Calculated properties

O interstitial near the amorphous HfO₂/amorphous In₃GaZn₂O₈ interface (a-In₃GaZn₂O₈, 0.3 Å from interface 2, neighbours 1 Hf + 1 In + 1 O at q = 0, 2 Hf + 1 In at q = -2) was studied in r2SCAN (remark: one site in one model; one charge is only metastable; the glass itself may hold the carrier; not converged with the cell's size; its depth differs with its charge; the same calculation in HSE06 missed its lab check), where its thermodynamic charge-state transition energy (0/-1) measured from the valence band top of amorphous In₃GaZn₂O₈ equals 1.76 eV.
Within TASK, near-interface C_O plus H in an a-Al₂O₃/a-In₃GaZn₂O₈ stack (0.3 Å deep in a-Al₂O₃, measured from interface 1) (remark: one site in one model; one charge is only metastable; includes a wider rearrangement of the stack; its depth differs with its charge; the same calculation in HSE06 missed its lab check) is found to have a thermodynamic charge-state transition energy (+3/+2) measured from the valence band top of amorphous In₃GaZn₂O₈ of 3.20 eV.